Simulation summary

Formula & Symmetry & System & Theory & Remark & Surface energy [J/m2] \\
\hline
In$_{5}$GaP$_{6}$ & C2, no. 5 & (100) slab, 18.5 Å film & GGA-PBEsol & - & 0.70 \\
KNa2P & Pmmn & (010) surface, 16.0 Å film & PET-OMat-S (machine-learned potential) & - & 0.28 \\
CsHgBrI$_{2}$ & P2$_{1}$/m, no. 11 & (010) slab, 6.7 Å film & DFT-LDA & doubtful: it includes the strain energy of another functional's geometry & 0.09 \\
Fe$_{5}$AlSi$_{4}$ & P4/mmm, no. 123 & (110) slab, 7.8 Å film & DFT-LDA & doubtful: it includes the strain energy of another functional's geometry & 2.62 \\
NbWMo & C2/m, no. 12 & (110) slab, 7.8 Å film & PET-MAD-S 1.6 (machine-learned potential) & - & 3.24 \\
SrNiSi$_{3}$ & I4mm, no. 107 & (100) slab, 12.4 Å film & GGA-PBEsol & - & 1.07 \\
WRu$_{3}$CoSi$_{5}$ & P4mm, no. 99 & (110) slab, 6.2 Å film & r2SCAN+rVV10 & - & 1.79 \\
PbSnSSe & P2$_{1}$/m, no. 11 & (010) slab, 4.2 Å film & TM & doubtful: it includes the strain energy of another functional's geometry & 0.25 \\
Mg7In2 & P-31m & (10-10) surface, 9.5 Å film & GAM & - & 0.89 \\
Ta$_{3}$Mo & P4/nmm, no. 129 & (101) slab, 9.4 Å film & GGA-PBEsol & - & 3.13 \\
ZrTi3Nb3 & P21/m & (110) surface, 7.7 Å film & r²SCAN & - & 2.06 \\
Hf$_{2}$V$_{3}$Fe & P6$_{3}$/mmc, no. 194 & (10$\bar{1}$0) slab, 4.4 Å film & HSEsol & doubtful: it includes the strain energy of another functional's geometry & 2.54 \\
Hf6CuZn5 & Immm & (001) surface, 6.9 Å film & HSE03 & doubtful: it includes the strain energy of another functional's geometry & 1.84 \\
PtTe & P4$_{2}$/mmc, no. 131 & (101) slab, 13.6 Å film & mBEEF & doubtful: it includes the strain energy of another functional's geometry & 0.55 \\
BeGeN2 & Pna21 & (010) surface, 8.9 Å film & HSE & - & 2.10 \\
CuGe & P6$_{3}$/mmc, no. 194 & (11$\bar{2}$0) slab, 11.3 Å film & GGA-PBEsol & - & 1.14 \\